First-principles data

## amorphous InGaZnO4 of low density (4.75 g/cm³), O atom (bonded to 1 Ga and 3 Zn at 1.91 to 2.12 Å), defect-free, quenched sample 1
r²SCAN results
remark: such values missed their lab check; a learned potential made the glass
¹⁷O C_Q: -2.38 MHz
EFG asymmetry parameter η: 0.82